Q: What does HSE give for tetragonal La$_{2}$Ir$_{3}$CuAl$_{4}$ (space group P$\bar{4}$m2)?
A: The theoretical band gap is 0.00 eV.